Simulation summary

According to PBEsol ΔSCF on r2SCAN+rVV10 geometries, a C atom (bonded to 3 H and C; one of 4 alike) of intact adsorbed SiH3(NiPr2) on pristine (101) facet of anatase TiO<sub>2</sub> (surface coverage 0.86 nm⁻²) (remark: its lab check passed, but had no case like this) has a binding energy E<sub>b</sub> of the carbon 1s level with respect to the vacuum level of the surface without adsorbates (calibrated to one measured line) of 290.09 eV.
At the PBEsol ΔSCF on r2SCAN+rVV10 geometries level, a C atom (bonded to 2 H, O and C) of intact adsorbed EtOH on bare 4H-SiC(11-20) (coverage 0.93 per nm²) (remark: at best metastable, as a reacted form is lower; less sure, as electrons probably drifted into a level that the hole pulls down) shows a binding energy E<sub>b</sub> of the carbon 1s level with respect to the vacuum level of the surface without adsorbates (calibrated to one measured line) of 292.17 eV and a ΔE<sub>B</sub>(C 1s) relative to the substrate line of 4.07 eV.
According to r2SCAN ΔSCF on r2SCAN+rVV10 geometries, a C atom (bonded to 2 H, C and Al; one of 3 alike) of intact adsorbed AlEt3 on pristine p(2×2)-reconstructed Ge(100) with buckled dimers (surface coverage 0.78 nm⁻²) (remark: its lab check passed, but had no case like this; at best metastable, as a reacted form is lower) has a binding energy E<sub>b</sub> of the carbon 1s level with respect to the vacuum level of the surface without adsorbates (calibrated to one measured line) of 287.69 eV.
At the RPBE ΔSCF on r2SCAN+rVV10 geometries level, a C atom (in C4H10AlO; bonded to H, O and 2 C) of the adsorbed product of the step AlMe2(OiPr) → AlMe(OiPr)* + Me* on clean TiN(100) surface (surface coverage 0.86 nm⁻²) (remark: its lab check passed, but had no case like this; the program warned about the relaxation's electronic state; the product may have lower forms; the hole is probably overscreened in this small cell) shows a C 1s BE (vs. E<sub>F</sub>, one-point calibration to experiment) of 287.46 eV.
At the PBEsol ΔSCF on r2SCAN+rVV10 geometries level, a C atom (bonded to H and 2 C; one of 2 alike) of intact adsorbed InCp on bare Cu(111) (coverage 1.14 per nm²) (remark: its lab check passed, but had no case like this) shows a C 1s BE (vs. E<sub>F</sub>, one-point calibration to experiment) of 284.34 eV.
According to r2SCAN ΔSCF on r2SCAN+rVV10 geometries, a C atom (in a molecule with no bond to the surface; bonded to 2 H and 2 C) of intact adsorbed EtCOOH on Si(100)-(2×1), with one OH and one H on each dimer, and every OH on the same side of the row (coverage 0.85 per nm²) (remark: the surface is metastable, as it has a lower form; at best metastable, as a reacted form is lower) has a binding energy E<sub>b</sub> of the carbon 1s level with respect to the vacuum level of the surface without adsorbates (calibrated to one measured line) of 290.21 eV.
According to HSE06 ΔSCF on r2SCAN+rVV10 geometries, a C atom (in a molecule with no bond to the surface; bonded to 3 H and C; one of 3 alike) of intact adsorbed PEt3 on α-cristobalite SiO2(101) with 4.9 single silanols per nm² (coverage 0.61 per nm²) (remark: its lab check passed, but had no case like this) has a binding energy E<sub>b</sub> of the carbon 1s level with respect to the vacuum level of the surface without adsorbates (calibrated to one measured line) of 290.32 eV.
According to r2SCAN ΔSCF on r2SCAN+rVV10 geometries, a C atom (bonded to H, 2 C and Hf; one of 5 alike) of intact adsorbed HfCp(NMe2)3 on fluorinated monoclinic HfO2(-111), with 18.3 F per nm² (coverage 0.76 per nm²) (remark: its lab check passed, but had no case like this; the surface is metastable, as it has a lower form; a bond of the surface opens) has a binding energy E<sub>b</sub> of the carbon 1s level with respect to the vacuum level of the surface without adsorbates (calibrated to one measured line) of 291.22 eV.